DFT results

formula & symmetry & system & functional & remark & full width at half maximum of the emission band at room temperature for electron capture at charge 0 [eV] \\
\hline
monoclinic ordered Sc0.125Al0.875N & Cm & Ba substituting for Al (BaAl), atomically ordered alloy, substitution at the 2a Wyckoff site, 4 neighbouring N atoms, average site–N distance 1.91 Å & HSE06 & a lower state may be missing; not checked against measurements & 0.60 \\